Calculated properties

*AlH<sub>3</sub>Cl → *AlH<sub>3</sub> + *Cl on the Al/Ir-terminated IrAl(110) facet was studied in r2SCAN+rVV10//rev-vdW-DF2 (remark: the same calculation in rev-vdW-DF2 missed its lab check; a bond is so stretched that an adsorbate may be little more than its pieces), where its activation barrier from the adsorbed reactant equals 0.72 eV.
Within optB88-vdW//rev-vdW-DF2, NH<sub>3</sub>(ads) → NH<sub>2</sub>(ads) + H(ads) on the Rh(111) surface (remark: the same calculation in rev-vdW-DF2 missed its lab check) is found to have an activation barrier from the adsorbed reactant of 1.42 eV and an energy of the transition state relative to the gas-phase reactant of 0.29 eV.
Within RPBE//rev-vdW-DF2, BHBr<sub>2</sub>(ads) → BBr<sub>2</sub>(ads) + H(ads) on the Mo(110) surface (remark: only an estimate, as no saddle converged; a reactant or product has no intact minimum; further bonds break past the saddle) is found to have an activation barrier from the adsorbed reactant of 0.53 eV and an energy of the transition state relative to the gas-phase reactant of -1.21 eV.
Within r2SCAN+rVV10//rev-vdW-DF2, CH<sub>2</sub>C(C)C(C)CHCHC(ads) → CH<sub>2</sub>C(C)CCHCHC(ads) + C(ads) on Ru(0001) (remark: the same calculation in rev-vdW-DF2 missed its lab check) is found to have an activation barrier from the adsorbed reactant of 1.33 eV.